{"compound": "gaseous AsCl2(SMe)", "system": "name: dichloro(methanethiolato)arsine", "method": "binary-encounter-Bethe (BEB) theory on G0W0 levels//ωB97X-D3(BJ)", "remark": "this method missed its lab check", "total electron ionization (EI) cross-section maximum [Å²]": 17.8}
{"compound": "homogeneous gas reaction in which Mo(CH2CHCHCH2)2 oxidatively adds SiH4 to afford MoH(CH2CHCHCH2)2(SiH3)", "method": "PW6B95-D3(BJ)//ωB97X-D3(BJ)", "remark": "the same calculation in ωB97M-V missed its lab check on activation energies; a lower saddle may exist; part of the path wasn't followed, so the barrier may be higher", "TS enthalpy at 298 K relative to the separated reactants, triplet path [kJ/mol]": -15.4}
{"compound": "gaseous PtMe3(NH2)", "system": "name: amidotrimethylplatinum", "method": "G0W0@ωB97X-D3(BJ)//ωB97X-D3(BJ)", "remark": "not checked against measurements", "vertical ionization energy from occupied level 7 (counted from the HOMO, degenerate levels as one) [eV]": 13.2, "vertical ionization energy from occupied level 8 (counted from the HOMO, degenerate levels as one) [eV]": 13.3, "vertical ionization energy from occupied level 9 (counted from the HOMO, degenerate levels as one) [eV]": 13.8, "vertical ionization energy from occupied level 10 (counted from the HOMO, degenerate levels as one) [eV]": 14.0, "vertical ionization energy from occupied level 11 (counted from the HOMO, degenerate levels as one) [eV]": 14.7, "vertical ionization energy from occupied level 12 (counted from the HOMO, degenerate levels as one) [eV]": 14.7}
{"compound": "amorphous In-Ga-Zn oxide (In:Ga:Zn = 3:1:1)", "system": "Ga atom (bonded to 5 O at 1.86 to 2.05 Å), defect-free, quenched sample 5", "method": "r2SCAN", "remark": "such values missed their lab check; a learned potential made the glass", "⁷¹Ga quadrupole coupling constant (C_Q) [MHz]": -6.7, "η (EFG)": 0.77}
{"compound": "NH3-assisted hydrolysis of the Si–N bond in the silicon nitride cluster model Si(NH2)(OH)2-NH2 in aqueous solution", "system": "3 further explicit waters, etchant at 1 mol/L, associative path", "method": "PBE0-D3(BJ)/SMD//B3LYP-D4", "remark": "this method missed its lab check; the change with temperature is unreliable; ωB97M-V's Si-N barriers are far below those from measured etch rates", "per-bond log10 TST rate (rate in s⁻¹) for 1 M etchant at T = 80 °C": 4.0}
{"compound": "wurtzite aluminum nitride", "system": "Y–C defect pair (YAl–CN), in its lowest form at each charge", "method": "HSE06", "remark": "its two charges lie on unlike sites or axes; not checked against measurements", "(+3/0) thermodynamic transition level above the valence band edge [eV]": 0.66, "shift per unit pressure of the (+3/0) defect level measured from the valence band edge, ET − EV [meV/GPa]": -7, "pressure coefficient of EC − ε(+3/0) [meV/GPa]": 51}
{"compound": "B adatom on Ir(100)", "method": "RPBE//rev-vdW-DF2", "remark": "the same calculation in rev-vdW-DF2 missed its lab check", "formation energy ΔEf with respect to gaseous BH3 and H2 [eV]": -2.20}
{"compound": "low-cristobalite SiO2(101) (single-silanol coverage: 4.9 nm⁻²)", "system": "band of the umbrella of CH3 bonded to N (one mode per cell) at the reacting site before the step O-Hf(C5H5)(NMe2)(OH)* + H2O → O-Hf(C5H5)(OH)2* + HNMe2 (earlier: HfCp(NMe2)3 binds at O-H and loses NMe2 as HNMe2, then H2O replaces the grafted group's NMe2 with OH, releasing HNMe2), 1.6 nm² cell", "method": "PBEsol", "remark": "not checked against measurements; rough, from few k-points", "IR band intensity per simulation cell (sum over both field directions parallel to the surface) [km/mol]": 0.0}
{"compound": "zinc-blende gallium(III) phosphide", "system": "vacancy–N defect pair (VP–NP), charge +3, atom: N with 4 Ga at 1.95 to 2.11 Å, part of the defect", "method": "HSE06 ΔSCF on r2SCAN geometries", "remark": "such values missed their lab check; one k-point can split like atoms by about 0.3 eV", "N 1s BE shift referenced to the nitrogen-on-phosphorus defect with charge 0 [eV]": 0.93}
{"compound": "t-phase (P42/nmc) ZrO2 with Y and Si dopants on 12.5% and 6.25% of the cation sites and compensating vacancies on 3.12% of the O sublattice", "system": "stress-free, one quasi-random Zr26Y4Si2O62 cell", "method": "r2SCAN+rVV10", "remark": "the tetragonal cell is distorted, and is tetragonal only on average", "density [g cm⁻³]": 5.795, "effective polar phonon frequency [1/cm]": 259}
{"compound": "two-step (AB) thermal ALD of W on single-crystal W(110), A = W(CO)6, B = (CH3)2NNH2", "system": "doses: 10 Pa for 2 s then 100 Pa for 10 s, with 5 s purges", "method": "a mean-field microkinetic model on optB88-vdW//rev-vdW-DF2 (worse than guessing on published processes)", "remark": "this model missed its lab check; the model has no sink for the precursor's carbon, so any that stays limits growth; saturation is unsure, as dense layers rebuild the surface; no growth of W, with solid C favoured; that may be false, as this functional puts deposition too far uphill", "net areal density of W atoms added per cycle at 100 °C [atoms/nm²]": 0.00, "net areal density of W atoms added per cycle at 200 °C [atoms/nm²]": 0.00, "net areal density of W atoms added per cycle at 300 °C [atoms/nm²]": 0.00, "net areal density of W atoms added per cycle at 400 °C [atoms/nm²]": 0.00}
{"compound": "CaTiO3 in the perovskite structure with 1 Nd and 1 Al substituting for Ca and Ti, respectively, per 8 f.u.", "system": "one quasi-random cell, stress-free, space group P1, pseudocubic axes a ≤ b ≤ c, single domain at 0 K and fixed strain", "method": "r2SCAN+rVV10 with PBEsol's Born charges and ε∞", "remark": "this method missed its lab check; the perovskite cell's tilts and polarity may come from its cation order; the cell is polar, so this may be a frozen ferroelectric's response; r2SCAN+rVV10 overestimates undoped CaTiO3's permittivity", "large-signal permittivity along b over ±1 MV/cm": 124, "field-induced polarization at 1 MV/cm along the b axis, for the stiffer field polarity [μC/cm²]": 10.89, "energy stored per unit volume in a 1 MV/cm field along the stiffer of the ±b directions [J/cm³]": 4.59, "b-axis polarization induced by a 1 MV/cm field of the softer polarity [μC/cm²]": 10.90, "stored energy density at 1 MV/cm along the b axis for the softer field polarity [J/cm³]": 4.56}
{"compound": "rhombohedral LaAlO3", "space_group": "R-3c", "system": "interstitial Cu", "method": "DD-RSH-CAM", "remark": "a lower state may be missing; this method missed its lab check on levels", "E_ZPL (hole capture, initial charge +1) [eV]": 3.52, "lattice relaxation energy for hole capture by the +1 charge state [eV]": 1.41, "avg. phonon energy (h⁺ capture at q = +1) [meV]": 70, "classical barrier for nonradiative hole capture in charge state +1 [eV]": 0.79, "peak emission energy Eem for hole capture at charge +1 (if radiative) [eV]": 2.11, "full width at half maximum of the emission band at room temperature for hole capture at charge +1 [eV]": 0.79}
{"compound": "hydroxylated alpha-Al2O3 (0001) carrying 15.3 × 10¹⁴ bridging OH/cm²", "system": "band of the symmetric C-H stretch of CH3 bonded to Si (3 modes per cell) at the reacting site before the step O-SiMe3* + Al2Me6 → O-Al2Me5* + SiMe4 (earlier: SiMe3(NMe2) binds at O-H and loses NMe2 as HNMe2), 1.4 nm² cell", "method": "r2SCAN+rVV10", "average length of the bonds undergoing the stretching vibration [Å]": 1.095, "longitudinal Cartesian force constant between the bonded atoms [eV/Å²]": 29.8}
{"compound": "c-boron phosphide", "system": "interstitial Mo atom (Mo_i), neutral", "method": "r2SCAN", "remark": "rough, as an atom is too loosely held to be harmonic", "Mo self-force constant along the softest principal axis [eV/Å²]": 31.6, "middle eigenvalue of the on-site force-constant matrix of Mo [eV/Å²]": 33.5, "on-site IFC of Mo (stiffest axis) [eV/Å²]": 33.5}
{"compound": "amorphous In-Ga oxide (In:Ga = 1:5)", "system": "Ga atom (bonded to 4 O; 3.67 Å from the defect) at an O vacancy with one H 3.0 Å away (charge -1; as H on metal; the missing O was bonded to 3 Ga; the metals nearest to the vacant site are Ga at 1.4 Å, Ga at 1.7 Å, Ga at 2.2 Å, Ga at 3.5 Å and Ga at 3.5 Å)", "method": "LAK on r2SCAN geometries", "remark": "such values missed their lab check; a learned potential made the glass; metals trap two of the electrons, and in HSE06 such forms are almost never as stable as charge +1; includes a lasting rearrangement of the glass", "⁷¹Ga quadrupole coupling constant (C_Q) [MHz]": -12.3}